{"compound": "MoCl₅/amorphous SiO₂ adsorption system, dried surface with strained, exposed silicon and 1.4 free OH per nm²", "system": "coverage 0.69 per nm², reacted: split into MoCl4 (on O) and Cl (on Si), 1 Mo-Cl bond opened", "method": "ωB97M-V//r2SCAN+rVV10", "remark": "the same calculation in r2SCAN+rVV10 missed its lab check; one small patch, and a learned potential made the glass; the surface is metastable, as it has a lower form; other products may be lower", "energy of reactive adsorption from the gas phase, negative for exothermic adsorption [eV]": -3.22}
{"compound": "ZnGaInO₄", "space_group": "No. 10", "system": "vacancy-Ga pair (V_O–Ga_Zn), ordered cation arrangement, O site bonded to 3 In and 1 Zn at 2.12 Å on average, net magnetization 0 μB (q = +3), 1 μB (q = +2)", "method": "DD-r2SCAN + one-dimensional multiphonon theory with HSE06 coupling", "remark": "one charge is never the lowest (negative U); the pair isn't bound at some charges; from an extrapolated curve; near or past the s-wave limit, so it only shows fast capture; such values missed their lab check badly, and real capture can be far faster", "direct MPE electron capture cross section at 300 K (initial charge +3) [cm²]": 1.2e-11}